Relaxed structures from a DFT study of the aqueous cleavage of the Si-Ge bond of Si(OH)3-Ge(GeH3)3 (a cluster model of SiGe) by F⁻; 3 further explicit waters

They can include metastable forms and fragments. Learned potentials proposed many of the starting structures.

The reactants' complex (1 F, 4 Ge, 18 H, 6 O and 1 Si atoms, charge -1, singlet), relaxed in B3LYP-D4 in a continuum of water:
30
pbc="F F F"
O -1.796 2.008 -0.906
Si -1.12 1.057 0.251
O -2.119 -0.172 0.689
O -0.904 2.055 1.538
Ge 0.977 0.164 -0.48
Ge 1.03 -0.059 -2.908
Ge 1.433 -2.027 0.49
Ge 2.792 1.645 0.197
F -2.959 -1.525 -1.183
O -2.777 0.406 -2.853
O -1.274 -1.412 2.988
O 0.493 0.662 3.41
H -2.154 1.514 -1.694
H -2.478 -0.782 -0.071
H -0.377 1.66 2.281
H 2.417 -0.538 -3.394
H 0.728 1.292 -3.595
H -0.019 -1.079 -3.404
H 1.852 -1.906 1.972
H 2.581 -2.737 -0.262
H 0.19 -2.942 0.423
H 2.538 3.099 -0.261
H 4.147 1.195 -0.395
H 2.934 1.654 1.736
H -2.865 -0.405 -2.264
H -2.088 0.179 -3.495
H -1.625 -1.053 2.135
H -0.846 -2.247 2.748
H 1.336 0.456 2.977
H -0.047 -0.162 3.33

The products' complex (1 F, 4 Ge, 18 H, 6 O and 1 Si atoms, charge -1, singlet), relaxed in B3LYP-D4 in a continuum of water:
30
pbc="F F F"
O -0.121 -2.809 0.002
Si -0.351 -2.367 1.565
O 1.055 -1.751 2.189
O -1.645 -1.515 1.859
Ge 0.832 0.988 -0.564
Ge 2.054 2.224 1.139
Ge 2.297 -0.655 -1.604
Ge -0.17 2.407 -2.267
F -0.369 -3.804 2.34
O -3.215 -0.604 -0.024
O -1.35 0.918 2.906
O -1.578 -1.581 -1.952
H -0.626 -2.34 -0.71
H 1.224 -0.805 2.064
H -2.617 -0.942 0.718
H 3.305 2.908 0.549
H 1.173 3.31 1.793
H 2.516 1.253 2.25
H 2.954 -1.574 -0.555
H 3.426 0.074 -2.367
H 1.538 -1.536 -2.618
H -1.13 3.444 -1.645
H 0.911 3.168 -3.063
H -0.978 1.543 -3.262
H -3.193 0.361 0.054
H -0.321 0.261 0.155
H -0.886 1.416 2.217
H -1.445 0 2.521
H -1.068 -0.857 -2.349
H -2.221 -1.136 -1.34

An intermediate (1 F, 4 Ge, 18 H, 6 O and 1 Si atoms, charge -1, singlet), relaxed in B3LYP-D4 in a continuum of water:
30
pbc="F F F"
O -0.151 -2.604 0.117
Si -1.327 -2.301 1.19
O -1.558 -0.7 1.419
O -1.167 -3.023 2.63
Ge -0.894 1.107 -1.244
Ge 0.183 -0.197 -3.065
Ge -2.109 2.649 -2.765
Ge 1.056 2.614 -0.919
F -2.65 -2.963 0.553
O 0.853 -2.053 4.101
O 1.999 -1.041 0.373
O 0.883 0.249 2.561
H 0.675 -2.042 0.164
H -1.486 -0.114 0.606
H -0.416 -2.72 3.214
H 0.675 0.599 -4.314
H 1.444 -0.979 -2.592
H -0.748 -1.298 -3.658
H -2.721 3.877 -2.026
H -1.286 3.271 -3.934
H -3.33 1.979 -3.465
H 2.319 1.868 -0.393
H 0.797 3.719 0.149
H 1.569 3.401 -2.165
H 0.996 -1.185 3.656
H 1.676 -2.547 3.961
H 1.731 -0.467 1.127
H 2.027 -0.445 -0.393
H -0.048 0.18 2.264
H 1.008 1.166 2.849

An intermediate (1 F, 4 Ge, 18 H, 6 O and 1 Si atoms, charge -1, singlet), relaxed in B3LYP-D4 in a continuum of water:
30
pbc="F F F"
O 0.488 0.364 1.81
Si -1.013 0.708 1.104
O -1.576 2.288 1.048
O -1.979 -0.564 0.54
Ge 0.223 0.903 -1.123
Ge 2.408 1.99 -0.955
Ge -0.924 2.188 -2.872
Ge 0.715 -1.194 -2.299
F -1.782 0.537 2.638
O -1.413 -1.877 4.017
O 1.703 -2.052 1.241
O -0.91 -3.043 1.489
H 0.445 0.258 2.775
H -1.337 2.787 0.254
H -1.905 -0.733 -0.41
H 3.106 2.225 -2.319
H 3.392 1.157 -0.097
H 2.306 3.38 -0.275
H -1.319 3.608 -2.386
H -2.242 1.509 -3.325
H -0.075 2.388 -4.154
H 1.913 -1.96 -1.679
H 1.072 -0.996 -3.795
H -0.486 -2.173 -2.26
H -1.211 -2.404 3.212
H -1.591 -0.99 3.652
H 1.346 -1.142 1.369
H 1.974 -2.08 0.31
H 0.042 -2.818 1.376
H -1.369 -2.263 1.113

A reactant or product on its own (4 Ge, 12 H, 3 O and 1 Si atoms, singlet), relaxed in B3LYP-D4 in a continuum of water:
20
pbc="F F F"
O 1.835 0.129 2.386
Si 1.412 -0.808 1.097
O 2.801 -1.067 0.245
O 0.969 -2.271 1.716
Ge -0.301 0.174 -0.233
Ge -1.154 -1.507 -1.78
Ge -2.092 0.957 1.225
Ge 0.64 2.048 -1.479
H 1.132 0.455 2.97
H 3.161 -0.338 -0.283
H 0.544 -2.912 1.126
H -0.046 -1.971 -2.749
H -1.665 -2.742 -1.006
H -2.322 -0.942 -2.615
H -1.541 1.952 2.269
H -2.741 -0.223 1.979
H -3.189 1.67 0.407
H -0.409 2.648 -2.439
H 1.853 1.584 -2.315
H 1.112 3.162 -0.521
